Relaxed structures from a DFT study of a Ge vacancy near the interface of HfO2/SiO2 on Si0.75Ge0.25(001) strained to Si

They can include metastable forms and reference structures, such as a clean host or a free molecule. Learned potentials proposed many of the starting structures, and made any amorphous part.

A periodic cell (Ge21H4Hf33O130Si100, charge -2), relaxed in r2SCAN:
288
Lattice="10.8885 0 0 0 10.8885 0 1.0626 -0.3853 38.1647" pbc="T T T"
O 8.27 8.191 0.077
Si 3.892 3.837 0.249
Si 9.458 9.302 0.228
Si 2.072 2.16 0.304
Si 2.06 7.053 0.346
Si 4.041 9.444 0.294
Si 7.121 7.078 0.389
Si 7.435 1.849 0.562
Si 9.066 3.624 0.595
Ge 2.842 0.18 1.505
O 1.288 2.87 1.495
Si 0.232 8.137 1.478
Si 5.554 2.787 1.647
Ge 5.531 8.225 1.65
Si 8.507 0.098 1.669
Si 2.865 5.409 1.733
Ge 8.169 5.474 1.715
Ge 10.678 3.282 2.358
Si 9.804 6.745 2.921
Si 1.485 9.581 2.91
Si 4.184 1.455 3.043
Si 4.269 6.751 3.017
Ge 6.998 9.632 2.975
Si 6.844 4.099 3.134
Si 9.72 1.312 3.265
Si 0.217 5.114 4.051
Ge 2.645 2.925 4.279
Ge 8.387 8.124 4.332
Si 2.857 8.155 4.282
Si 5.536 0.027 4.376
Si 0.257 -0.042 4.492
Si 8.225 2.68 4.471
Si 5.559 5.459 4.506
Si 1.508 6.625 5.509
Si 4.187 4.013 5.74
Si 9.709 4.054 5.716
Si 4.221 9.48 5.734
Si 9.737 9.471 5.743
Si 6.9 1.303 5.779
Si 1.619 1.362 5.804
Si 7.001 6.788 5.791
Ge 11.053 7.975 7.021
Ge 8.339 -0.056 7.117
Ge 5.546 2.67 7.138
Si 11.056 2.676 7.124
Ge 2.869 5.433 7.091
Si 8.383 5.417 7.124
Si 5.616 8.147 7.134
Si 2.918 -0.033 7.154
Si 9.71 1.319 8.503
Si 1.502 4.065 8.502
Ge 6.97 4.059 8.504
Si 4.269 6.762 8.502
Ge 1.526 9.431 8.459
Si 6.971 9.486 8.534
Si 4.242 1.307 8.574
Si 9.693 6.74 8.55
Si 11.01 -0.093 9.845
Si 5.658 -0.021 9.917
Ge 8.327 2.644 9.926
Si 2.897 2.744 9.87
Si 5.595 5.411 9.902
Si 11.062 5.396 9.919
Ge 2.927 8.107 9.931
Si 8.332 8.13 9.904
Si 1.514 1.318 11.087
Si 6.951 6.771 11.25
Si 4.273 4.06 11.325
Si 9.673 4.056 11.259
Si 1.531 6.746 11.31
Si 4.335 9.504 11.262
Si 9.666 9.488 11.32
Si 6.972 1.293 11.379
Ge 2.925 0.054 12.487
Ge 11.026 2.589 12.514
Si 5.627 2.683 12.739
Ge 8.303 5.423 12.665
Si 2.947 5.474 12.688
Ge 5.651 8.132 12.721
Si 11.067 8.13 12.66
Si 8.314 -0.076 12.777
Ge 1.534 4.004 13.864
Si 1.611 9.547 13.869
Si 4.257 1.282 14.056
Si 9.739 1.268 14.057
Si 6.952 4.054 14.141
Si 9.714 6.797 14.057
Si 4.208 6.857 14.175
Ge 7.009 9.467 14.324
Si 2.617 2.45 15.221
Si 10.889 5.155 15.204
Si 0.522 0.136 15.294
Si 8.681 2.927 15.303
Si 3.234 8.725 15.34
Si 5.822 5.715 15.434
Si 5.03 10.367 15.376
Si 8.23 7.785 15.61
O 1.55 1.327 15.762
O 9.786 4.056 15.805
O 7.046 6.699 15.904
H 0.765 5.761 16.318
O 3.053 3.253 16.576
O 8.148 2.171 16.664
O 11.165 10.216 16.719
H 5.263 -0.094 16.79
O 2.464 8.627 16.835
O 5.108 5.364 16.871
O 8.881 8.031 17.121
Si 1.261 9.336 17.678
Si 2.589 3.343 18.114
O 6.473 3.527 18.102
Si 7.857 2.69 18.159
O 1.066 3.941 18.247
O 10.023 5.88 18.182
Si 5.304 4.629 18.28
Si 9.775 7.472 18.354
O 11.208 8.222 18.389
O 9.226 3.432 18.668
O 2.675 1.872 18.762
O 3.818 4.184 18.797
Si 10.5 4.457 18.809
O 1.935 10.235 18.857
O 7.465 1.467 19.123
O 5.922 5.566 19.459
Si 2.049 0.728 19.692
O 9.003 7.725 19.799
O 11.439 1.258 20.069
O 6.659 10.062 20.162
Si 7.525 0.538 20.424
O 10.725 4.702 20.388
O 9.116 0.24 20.642
Si 6.381 5.183 20.965
O 2.906 0.556 21.053
Si 10.381 1.024 21.239
O 7.827 4.529 21.245
Si 9.2 7.982 21.388
Hf 5.996 8.79 21.489
O 5.284 4.153 21.613
O 6.381 6.653 21.677
O 7.059 1.22 21.807
O 3.251 5.755 21.843
O 10.368 8.944 21.762
Hf 9.716 4.457 21.994
O 4.139 8.229 22.04
O 10.027 2.41 22.081
O 9.325 6.573 22.247
O 7.86 8.56 22.223
O 2.85 3.14 22.341
O 1.546 7.689 22.335
Si 3.889 4.362 22.369
O 11.035 0.274 22.523
Si 3.013 7.185 22.545
O 5.395 10.273 22.747
Hf 3.143 1.031 22.957
O 11.287 4.809 23.318
Hf 0.689 9.232 23.303
Hf 7.585 6.635 23.5
O 2.582 9.951 23.465
Hf 6.579 0.854 23.699
O 4.904 1.96 23.743
O 1.587 1.812 23.907
O 3.841 4.598 24.028
O 6.468 5.012 23.993
Hf 10.434 1.539 24.145
O 8.857 4.867 24.127
O 8.408 1.981 24.178
O 3.352 7.212 24.218
O 5.882 7.621 24.201
Hf 1.842 3.827 24.349
Hf 4.439 9.202 24.305
O 11.458 7.833 24.839
Hf 10.428 6.035 24.907
O 10.639 10.602 24.919
O 8.727 7.456 24.957
O 6.22 10.156 25.063
O 3.717 0.34 25.222
Hf 7.497 3.61 25.188
Hf 5.043 5.93 25.16
O 11.001 3.075 25.437
O 1.381 5.487 25.633
O 6.577 1.683 25.71
Hf 4.535 2.206 25.878
O 2.712 3.017 26.076
O 5.584 4.019 26.108
Hf 2.157 7.324 26.187
O 3.718 8.778 26.204
O 6.698 6.289 26.498
O 3.759 6.033 26.675
O 8.598 9.783 26.694
O 9.796 6.012 26.782
Hf 6.813 -0.225 26.929
O 1.458 0.784 27.029
Hf 8.302 7.602 26.959
O 1.29 9.133 27.041
Hf 10.519 10.422 26.979
O 7.998 3.776 27.072
Hf 3.024 10.484 27.082
O 9.925 1.458 27.21
Hf 0.947 2.724 27.346
O 4.695 0.908 27.518
O 6.483 8.844 27.732
Hf 6.519 4.937 28.079
O 1.953 6.921 28.238
O 9.986 7.977 28.176
O 7.267 1.153 28.362
O 10.394 3.931 28.369
O 2.248 3.812 28.489
Hf 8.88 2.512 28.552
O 4.91 3.711 28.652
Hf 3.396 5.488 28.671
O 8.037 6.199 28.719
Hf 9.97 5.876 28.93
O 5.233 6.425 29.019
O 2.788 9.745 29.042
O 10.631 10.352 29.058
Hf 0.853 8.534 29.155
Hf 5.596 1.892 29.385
O 0.939 1.892 29.524
O 7.318 3.499 29.568
Hf 5.75 8.375 29.571
O 5.401 10.535 29.849
O 3.718 1.539 30.066
O 11.079 6.97 30.274
O 9.295 1.907 30.438
Hf 2.361 3.013 30.385
O 2.889 5.153 30.542
O 7.378 8.256 30.525
Hf 3.588 10.402 30.723
Hf 10.919 0.516 30.77
O 9.565 4.697 30.901
O 4.397 8.522 31.069
O 0.965 9.396 31.057
O 5.871 2.514 31.393
Hf 7.947 3.278 31.572
O 1.942 0.898 31.817
O 1.068 3.72 31.841
Si 10.591 4.544 32.137
Si 7.722 8.442 32.097
O 3.538 3.431 32.217
O 7.062 4.976 32.169
O 9.189 7.884 32.33
Hf 11.185 7.914 32.337
O 9.894 0.113 32.44
O 2.408 7.256 32.435
O 7.476 9.986 32.48
Hf 2.54 5.228 32.648
Si 4.857 2.636 32.676
O 7.835 1.733 32.785
O 11.249 5.861 32.784
O 6.511 7.623 32.904
O 3.21 9.882 32.901
O 4.269 1.154 33.032
Si 8.425 0.274 33.103
O 4.73 5.983 33.09
Si 2.753 0.523 33.214
O 9.754 3.645 33.232
Si 6.384 5.964 33.225
Hf 4.063 7.995 33.164
O 5.513 3.367 33.97
O 11.194 8.781 34.098
O 1.968 0.835 34.558
O 2.448 5.242 34.586
O 7.22 5.843 34.608
O 8.296 0.089 34.717
Si 10 3.481 34.911
O 3.424 7.637 34.986
O 11.541 2.956 35.203
O 9.264 7.501 35.347
O 8.826 2.519 35.412
O 3.546 2.629 35.37
Si 5.172 2.846 35.513
O 9.641 4.952 35.451
Si 10.751 8.185 35.539
O 6.229 1.592 35.608
Si 2.019 2.088 35.632
Si 8.487 6.103 35.619
Si 2.443 6.48 35.642
Si 7.835 1.262 35.742
O 11.82 7.014 35.85
O 5.431 3.782 36.792
O 10.802 9.25 36.776
O 2.852 5.888 37.077
O 7.813 6.068 37.076
O 8.128 0.811 37.241
O 2.045 1.625 37.168
H 5.782 9.596 37.241
H 10.804 3.538 37.474
O 3.989 7.963 37.96

A periodic cell (Ge21H4Hf33O130Si100, charge -1, net moment 1 μB), relaxed in r2SCAN:
288
Lattice="10.8885 0 0 0 10.8885 0 1.0626 -0.3853 38.1647" pbc="T T T"
O 8.256 8.198 0.084
Si 3.946 3.751 0.223
Si 9.461 9.289 0.214
Si 2.041 2.193 0.318
Si 3.976 9.451 0.3
Si 2.002 7.007 0.361
Si 7.098 7.09 0.37
Si 7.475 1.836 0.544
Si 9.075 3.641 0.61
O 1.293 3.084 1.423
Ge 2.785 0.198 1.52
Si 0.205 8.115 1.497
Si 5.598 2.751 1.641
Ge 5.519 8.261 1.633
Si 8.535 0.092 1.657
Si 3.033 5.398 1.682
Ge 8.133 5.481 1.704
Ge 10.689 3.307 2.385
Si 9.748 6.753 2.924
Si 1.468 9.568 2.92
Si 4.218 1.419 3.016
Ge 7.006 9.642 2.966
Si 6.842 4.094 3.135
Si 4.307 6.776 3.051
Si 9.747 1.313 3.253
Si 10.995 5.149 4.124
Ge 2.76 2.942 4.229
Si 2.84 8.148 4.288
Ge 8.377 8.148 4.343
Si 5.537 0.008 4.381
Si 0.256 -0.042 4.496
Si 8.226 2.671 4.458
Si 5.592 5.472 4.521
Si 1.483 6.631 5.521
Si 4.205 9.481 5.735
Si 6.892 1.304 5.772
Si 1.609 1.418 5.754
Si 9.654 4.05 5.756
Si 4.207 4.051 5.752
Si 7.005 6.815 5.809
Si 9.729 9.488 5.756
Ge 11.042 7.993 7.033
Si 2.912 0.013 7.123
Ge 8.327 -0.043 7.125
Ge 5.549 2.678 7.139
Si 11.05 2.693 7.124
Ge 2.854 5.445 7.095
Si 5.601 8.162 7.143
Si 8.361 5.44 7.153
Ge 1.519 9.469 8.442
Si 9.702 1.333 8.503
Si 1.493 4.076 8.507
Ge 6.953 4.075 8.518
Si 4.255 6.777 8.505
Si 6.96 9.499 8.539
Si 4.236 1.322 8.571
Si 9.689 6.756 8.565
Si 11 -0.077 9.847
Si 5.648 -0.006 9.917
Ge 8.322 2.661 9.928
Si 2.891 2.756 9.871
Si 5.577 5.426 9.909
Si 11.056 5.41 9.926
Ge 2.916 8.138 9.919
Si 8.322 8.144 9.911
Si 1.506 1.331 11.087
Si 4.261 4.073 11.33
Si 9.665 4.072 11.264
Si 1.524 6.771 11.305
Si 6.941 6.784 11.254
Si 4.327 9.52 11.263
Si 9.656 9.504 11.322
Si 6.964 1.308 11.378
Ge 2.916 0.068 12.487
Ge 11.018 2.602 12.515
Si 5.619 2.697 12.74
Ge 8.292 5.436 12.67
Si 2.937 5.495 12.684
Ge 5.642 8.146 12.723
Si 11.057 8.146 12.66
Si 8.303 -0.061 12.776
Ge 1.524 4.022 13.859
Si 1.604 9.561 13.866
Si 4.248 1.295 14.054
Si 9.73 1.281 14.055
Si 6.944 4.066 14.145
Si 9.705 6.812 14.057
Si 4.199 6.87 14.175
Ge 7 9.482 14.324
Si 2.609 2.468 15.217
Si 10.881 5.17 15.204
Si 0.513 0.148 15.293
Si 8.674 2.936 15.306
Si 3.224 8.737 15.338
Si 5.811 5.725 15.438
Si 5.021 10.381 15.376
Si 8.223 7.798 15.613
O 1.538 1.345 15.746
O 9.777 4.069 15.795
O 7.035 6.714 15.89
H 0.761 5.777 16.313
O 3.045 3.271 16.568
O 8.146 2.174 16.66
O 11.16 10.227 16.713
H 5.255 -0.077 16.787
O 2.453 8.634 16.826
O 5.101 5.376 16.872
O 8.871 8.04 17.119
Si 1.252 9.344 17.676
Si 2.582 3.352 18.111
O 6.468 3.532 18.083
Si 7.852 2.696 18.158
O 1.06 3.952 18.238
O 10.016 5.886 18.174
Si 5.301 4.632 18.279
Si 9.767 7.478 18.354
O 11.199 8.228 18.379
O 2.667 1.875 18.744
O 9.222 3.439 18.658
O 3.814 4.187 18.794
Si 10.495 4.465 18.807
O 1.93 10.24 18.85
O 7.458 1.474 19.122
O 5.924 5.565 19.457
Si 2.047 0.735 19.685
O 8.998 7.728 19.798
O 11.439 1.264 20.064
O 6.659 10.065 20.158
Si 7.524 0.541 20.421
O 10.721 4.708 20.383
O 9.115 0.244 20.633
O 2.91 0.561 21.041
Si 6.382 5.182 20.965
Si 10.381 1.025 21.234
O 7.828 4.528 21.241
Si 9.198 7.983 21.389
Hf 5.998 8.791 21.484
O 5.286 4.15 21.61
O 6.382 6.653 21.675
O 7.06 1.22 21.806
O 3.254 5.753 21.839
O 10.368 8.944 21.758
Hf 9.716 4.457 21.992
O 10.027 2.411 22.078
O 4.145 8.228 22.05
O 9.324 6.573 22.246
O 7.859 8.562 22.223
O 2.852 3.139 22.337
O 1.549 7.689 22.329
Si 3.891 4.361 22.366
O 11.037 0.274 22.516
Si 3.014 7.181 22.544
O 5.392 10.274 22.745
Hf 3.143 1.028 22.947
O 11.29 4.808 23.314
Hf 0.691 9.23 23.298
Hf 7.585 6.632 23.499
O 2.584 9.952 23.461
Hf 6.577 0.852 23.697
O 4.899 1.955 23.745
O 1.591 1.809 23.903
O 3.842 4.596 24.024
O 6.471 5.006 23.994
Hf 10.436 1.536 24.138
O 8.86 4.862 24.123
O 8.409 1.977 24.178
O 3.35 7.206 24.218
O 5.882 7.614 24.206
Hf 1.844 3.825 24.343
Hf 4.441 9.195 24.299
O 11.46 7.829 24.835
Hf 10.43 6.03 24.903
O 10.641 10.6 24.915
O 8.728 7.449 24.957
O 6.227 10.149 25.057
O 3.722 0.332 25.227
Hf 7.502 3.605 25.187
Hf 5.044 5.923 25.16
O 11.005 3.07 25.434
O 1.382 5.481 25.631
O 6.579 1.675 25.709
Hf 4.54 2.2 25.882
O 2.717 3.011 26.069
O 5.587 4.011 26.108
Hf 2.159 7.318 26.18
O 3.72 8.772 26.199
O 6.701 6.279 26.503
O 3.76 6.025 26.676
O 8.607 9.77 26.693
O 9.796 6.001 26.78
Hf 6.827 -0.236 26.921
O 1.463 0.777 27.029
Hf 8.306 7.588 26.958
O 1.293 9.125 27.038
Hf 10.527 10.416 26.972
O 8 3.765 27.074
Hf 3.029 10.475 27.08
O 9.93 1.45 27.208
Hf 0.95 2.718 27.338
O 4.69 0.904 27.521
O 6.483 8.84 27.732
Hf 6.521 4.926 28.081
O 1.951 6.909 28.235
O 9.989 7.96 28.179
O 7.268 1.139 28.36
O 10.397 3.92 28.37
Hf 8.882 2.501 28.548
O 2.252 3.802 28.488
O 4.913 3.694 28.653
Hf 3.396 5.482 28.667
O 8.042 6.183 28.723
Hf 9.975 5.866 28.927
O 5.232 6.416 29.021
O 2.798 9.726 29.037
Hf 0.858 8.523 29.149
O 10.637 10.34 29.055
Hf 5.598 1.875 29.385
O 0.945 1.882 29.529
O 7.32 3.483 29.57
Hf 5.751 8.367 29.57
O 5.397 10.521 29.851
O 3.721 1.524 30.077
O 11.083 6.962 30.279
O 9.297 1.892 30.437
Hf 2.368 3.003 30.382
O 2.889 5.147 30.543
O 7.382 8.248 30.523
Hf 3.582 10.385 30.723
Hf 10.924 0.505 30.763
O 9.573 4.679 30.91
O 4.405 8.511 31.082
O 0.986 9.385 31.052
O 5.883 2.487 31.398
Hf 7.955 3.262 31.564
O 1.947 0.883 31.826
O 1.08 3.708 31.849
Si 10.602 4.532 32.143
Si 7.728 8.435 32.093
O 3.552 3.424 32.214
O 7.065 4.959 32.165
O 9.196 7.881 32.334
Hf 11.192 7.902 32.323
O 9.905 0.092 32.437
O 2.417 7.246 32.446
O 7.479 9.979 32.481
Hf 2.55 5.218 32.642
Si 4.864 2.62 32.671
O 7.855 1.727 32.798
O 11.259 5.852 32.787
O 6.521 7.613 32.904
O 3.217 9.87 32.919
Si 8.438 0.261 33.098
O 4.27 1.149 33.054
O 4.738 5.972 33.092
Si 2.757 0.511 33.22
O 9.772 3.64 33.249
Si 6.392 5.954 33.215
Hf 4.071 7.985 33.168
O 5.521 3.35 33.972
O 11.216 8.759 34.097
O 1.975 0.829 34.569
O 2.458 5.217 34.59
O 7.234 5.826 34.599
O 8.32 0.072 34.717
Si 10.01 3.474 34.917
O 3.443 7.61 35.006
O 11.549 2.951 35.231
O 8.842 2.507 35.428
O 3.56 2.614 35.404
O 9.279 7.487 35.354
Si 5.189 2.817 35.501
O 9.644 4.936 35.482
Si 10.77 8.164 35.531
O 6.245 1.565 35.608
Si 2.026 2.079 35.637
Si 8.492 6.093 35.61
Si 2.455 6.453 35.64
Si 7.854 1.245 35.732
O 11.835 6.997 35.87
O 5.468 3.744 36.794
O 10.818 9.231 36.774
O 2.847 5.851 37.089
O 7.796 6.078 37.065
O 8.142 0.798 37.239
O 2.046 1.614 37.181
H 5.684 9.577 37.221
H 10.866 3.551 37.52
O 3.947 7.923 38.035

A periodic cell (Ge21H4Hf33O130Si100, charge -1, net moment 1 μB), relaxed in r2SCAN:
288
Lattice="10.8885 0 0 0 10.8885 0 1.0626 -0.3853 38.1647" pbc="T T T"
O 2.96 2.787 0.064
O 8.312 8.166 0.1
Si 9.491 9.289 0.213
Si 4.07 3.999 0.272
Si 3.996 9.47 0.269
Si 2.064 7.023 0.352
Si 7.154 7.061 0.382
Si 7.537 1.844 0.526
Si 1.599 2.027 0.502
Si 9.209 3.592 0.592
Si 0.257 8.119 1.471
Ge 2.733 0.124 1.561
Si 8.572 0.092 1.641
Si 5.685 2.812 1.61
Ge 5.562 8.276 1.614
Ge 8.226 5.428 1.688
Si 2.951 5.426 1.774
Ge 0.179 3.172 2.139
Si 4.279 1.399 2.902
Si 9.836 6.711 2.875
Ge 7.065 9.628 2.936
Si 4.335 6.803 3.014
Si 1.497 9.506 2.968
Si 9.839 1.358 3.141
Si 6.923 4.091 3.141
Si 0.26 5.096 4.014
Si 5.59 0.006 4.341
Ge 2.876 2.801 4.283
Si 2.904 8.134 4.31
Ge 8.442 8.106 4.307
Si 8.328 2.663 4.408
Si 5.635 5.487 4.469
Si 0.253 10.84 4.454
Si 1.54 6.606 5.496
Si 6.962 1.308 5.718
Si 9.763 4.038 5.68
Si 4.263 4.078 5.726
Si 4.265 9.488 5.72
Si 9.756 9.474 5.729
Si 1.616 1.353 5.755
Si 7.055 6.8 5.779
Ge 0.199 7.982 6.999
Ge 8.357 -0.058 7.099
Si 2.965 -0.008 7.117
Si 0.206 2.683 7.106
Ge 5.606 2.67 7.095
Ge 2.89 5.432 7.086
Si 8.436 5.42 7.091
Si 5.658 8.152 7.12
Ge 1.563 9.448 8.424
Si 4.287 1.322 8.542
Si 9.74 1.315 8.476
Si 1.54 4.056 8.495
Ge 7.015 4.068 8.473
Si 9.735 6.741 8.53
Si 4.306 6.767 8.481
Si 7.003 9.487 8.525
Si 11.042 -0.092 9.824
Si 5.687 -0.017 9.897
Ge 8.361 2.646 9.902
Si 2.939 2.741 9.857
Si 5.633 5.412 9.878
Si 11.096 5.396 9.903
Ge 2.961 8.12 9.902
Si 8.367 8.126 9.888
Si 1.547 1.317 11.069
Si 9.702 4.06 11.243
Si 6.983 6.77 11.234
Si 4.365 9.51 11.244
Si 4.311 4.062 11.308
Si 1.563 6.754 11.285
Si 9.699 9.487 11.301
Si 7.002 1.296 11.358
Ge 2.951 0.053 12.474
Ge 11.053 2.589 12.495
Si 11.096 8.127 12.643
Si 5.658 2.684 12.725
Ge 8.329 5.42 12.657
Si 2.978 5.481 12.665
Ge 5.679 8.133 12.703
Si 8.34 -0.077 12.754
Ge 1.56 4.01 13.839
Si 1.637 9.545 13.851
Si 4.281 1.286 14.042
Si 9.761 1.268 14.036
Si 9.74 6.798 14.045
Si 6.977 4.052 14.136
Si 4.232 6.861 14.159
Ge 7.034 9.468 14.305
Si 2.637 2.457 15.207
Si 10.914 5.152 15.19
Si 0.541 0.132 15.273
Si 8.704 2.918 15.299
Si 3.254 8.729 15.33
Si 5.838 5.715 15.427
Si 5.056 10.369 15.36
Si 8.254 7.787 15.601
O 1.568 1.328 15.724
O 9.813 4.049 15.779
O 7.068 6.7 15.874
H 0.793 5.756 16.302
O 3.051 3.258 16.564
O 8.178 2.157 16.656
O 11.184 10.216 16.694
H 5.297 -0.091 16.77
O 2.481 8.634 16.818
O 5.118 5.379 16.86
O 8.895 8.035 17.108
Si 1.274 9.341 17.666
O 6.484 3.529 18.044
Si 7.865 2.69 18.149
Si 2.591 3.346 18.108
O 1.071 3.952 18.24
O 10.035 5.885 18.166
Si 5.316 4.626 18.264
Si 9.786 7.476 18.35
O 11.22 8.225 18.369
O 9.23 3.441 18.65
O 2.667 1.875 18.752
O 3.83 4.181 18.777
Si 10.504 4.464 18.808
O 1.942 10.242 18.842
O 7.456 1.485 19.127
O 5.937 5.547 19.451
Si 2.046 0.732 19.69
O 9.014 7.729 19.791
O 11.432 1.251 20.064
O 6.645 10.073 20.163
Si 7.514 0.548 20.428
O 10.716 4.706 20.385
O 9.105 0.247 20.64
O 2.902 0.56 21.049
Si 6.373 5.179 20.968
Si 10.375 1.024 21.238
O 7.818 4.526 21.254
Si 9.193 7.984 21.386
Hf 5.984 8.797 21.491
O 5.27 4.154 21.614
O 6.366 6.654 21.671
O 7.047 1.224 21.813
O 3.24 5.757 21.846
O 10.358 8.948 21.765
Hf 9.709 4.459 21.997
O 4.13 8.232 22.05
O 10.02 2.412 22.078
O 9.314 6.574 22.244
O 7.849 8.56 22.214
O 2.839 3.141 22.344
O 1.536 7.693 22.338
Si 3.877 4.364 22.373
O 11.03 0.277 22.523
Si 3.002 7.186 22.551
O 5.382 10.277 22.754
Hf 3.128 1.034 22.957
O 11.276 4.809 23.323
Hf 0.678 9.233 23.308
Hf 7.571 6.634 23.498
O 2.572 9.955 23.47
Hf 6.562 0.858 23.706
O 4.883 1.958 23.756
O 1.577 1.815 23.913
O 3.827 4.6 24.031
O 6.456 5.012 24.002
Hf 10.421 1.541 24.144
O 8.845 4.865 24.126
O 8.394 1.983 24.184
O 3.338 7.212 24.225
O 5.87 7.62 24.205
Hf 4.427 9.201 24.311
Hf 1.83 3.83 24.357
O 11.443 7.832 24.844
Hf 10.412 6.034 24.912
O 10.622 10.607 24.925
O 8.708 7.45 24.961
O 6.208 10.158 25.069
O 3.703 0.34 25.239
Hf 7.486 3.611 25.197
Hf 5.028 5.93 25.167
O 10.986 3.072 25.444
O 1.364 5.485 25.642
O 6.563 1.682 25.719
Hf 4.523 2.203 25.899
O 2.699 3.015 26.083
O 5.569 4.018 26.114
Hf 2.142 7.322 26.193
O 3.7 8.778 26.209
O 6.677 6.287 26.511
O 3.742 6.029 26.684
O 8.585 9.774 26.703
O 9.774 6.005 26.786
Hf 6.807 -0.228 26.936
O 1.441 0.781 27.041
Hf 8.284 7.592 26.965
Hf 10.505 10.423 26.985
O 7.977 3.77 27.087
O 1.271 9.13 27.05
Hf 3.007 10.48 27.094
O 9.905 1.456 27.225
Hf 0.924 2.721 27.352
O 4.67 0.907 27.536
O 6.457 8.85 27.744
Hf 6.494 4.929 28.087
O 1.932 6.914 28.246
O 9.966 7.962 28.189
O 7.241 1.145 28.378
O 10.372 3.923 28.381
O 2.224 3.805 28.502
Hf 8.855 2.505 28.566
O 4.887 3.693 28.655
Hf 3.372 5.482 28.679
O 8.016 6.187 28.727
Hf 9.948 5.869 28.938
O 5.209 6.418 29.03
O 2.771 9.734 29.052
O 10.61 10.345 29.067
Hf 0.833 8.529 29.161
Hf 5.57 1.881 29.412
O 0.917 1.88 29.544
O 7.285 3.484 29.586
Hf 5.722 8.371 29.58
O 5.371 10.53 29.875
O 3.691 1.527 30.094
O 11.06 6.963 30.288
Hf 2.338 3.005 30.397
O 9.269 1.899 30.454
O 7.352 8.246 30.532
O 2.877 5.144 30.556
Hf 3.554 10.392 30.742
Hf 10.89 0.509 30.785
O 9.532 4.696 30.909
O 4.372 8.512 31.087
O 0.949 9.39 31.065
O 5.831 2.513 31.43
Hf 7.915 3.27 31.582
O 1.038 3.72 31.843
O 1.908 0.887 31.853
Si 10.56 4.539 32.141
Si 7.695 8.438 32.103
O 3.497 3.417 32.243
O 7.036 4.959 32.201
O 9.165 7.887 32.347
Hf 11.161 7.901 32.331
O 2.383 7.244 32.45
O 9.862 0.106 32.461
O 7.443 9.982 32.485
Si 4.815 2.627 32.715
Hf 2.507 5.217 32.655
O 7.8 1.731 32.8
O 11.218 5.851 32.8
O 6.486 7.618 32.913
O 3.185 9.87 32.926
Si 8.388 0.269 33.111
O 4.229 1.151 33.087
O 4.707 5.975 33.107
Si 2.719 0.508 33.247
O 9.727 3.632 33.234
Si 6.359 5.963 33.24
Hf 4.037 7.984 33.172
O 5.428 3.352 34.035
O 11.205 8.753 34.105
O 1.945 0.805 34.605
O 2.43 5.216 34.601
O 7.202 5.853 34.624
O 8.234 0.093 34.727
Si 9.967 3.471 34.907
O 3.414 7.615 35.01
O 11.498 2.931 35.216
O 8.776 2.533 35.417
O 9.63 4.947 35.449
O 9.264 7.497 35.367
O 3.481 2.599 35.524
Si 10.761 8.161 35.54
Si 5.112 2.852 35.588
Si 8.48 6.099 35.612
O 6.187 1.609 35.698
Si 1.946 2.043 35.693
Si 2.439 6.452 35.653
Si 7.795 1.273 35.751
O 11.819 6.992 35.892
O 5.466 3.873 36.796
O 10.821 9.239 36.773
O 2.857 5.854 37.095
O 7.821 6.06 37.083
O 8.155 0.807 37.238
O 1.795 1.53 37.226
H 5.691 9.668 37.217
H 10.796 3.606 37.432
O 4.017 7.915 37.972
